Computed values

crystal; space group; theory; resistivity at 300 K (a) [μΩ cm]; resistivity at 300 K (c) [μΩ cm]
NdZn5; P6/mmm; DFT-r2SCAN; 32; 20